A freestanding sheet of monoclinic InSe (4-layer-thick film) was studied in r²SCAN+D3(BJ), where its average nearest-neighbour interatomic distance equals 2.670 Å, its z_max − z_min of the atomic positions equals 17.19 Å and its average layer-to-layer distance equals 4.656 Å. an Al₃PAsSb(010) slab [Cm] (slab thickness = 8.2 Å) was studied in HSE06@PBE, where its valence band maximum below the vacuum level equals 5.71 eV. Within DFT (PBE), a neutral Si vacancy (V_Si) (4-fold site) in Ge₃Si₃N₈ [R-3m] (28-atom supercell) is found to have an average outward displacement of the defect's nearest neighbors of 0.190 Å and a max. displacement of host atoms of 0.207 Å. Within DFT (PBE), a neutral B vacancy (site 11 of 12) in GaB6As [C2] (32-atom cell) is found to have an electronic density of states near the Fermi level (within about 0.4 eV) of 0.120 states/eV per atom.